Simulation summary

- orthorhombic Ca2Ni6Cu3Ag [Imm2, no. 44], -1.5% uniaxial strain along [001]: r2SCAN meta-GGA longest Ca–neighbour distance in the first coordination sphere 3.265 angstrom, mean lateral strain ε_lat 0.435 %
- BaCaTi2O6 [Pmm2]: HSE06 hybrid DFT longest Ca–neighbour distance in the first coordination sphere 2.935 angstrom
- monoclinic Ca3TaO6 [C2/m, no. 12], +4.5% biaxial strain in the (100) plane: r2SCAN meta-GGA longest Ca–neighbour distance in the first coordination sphere 2.455 angstrom, out-of-plane strain normal to (100) -4.072 %
- orthorhombic Ca2CdPSb [Cmc2_1, no. 36]: r2SCAN meta-GGA longest Ca–neighbour distance in the first coordination sphere 3.616 angstrom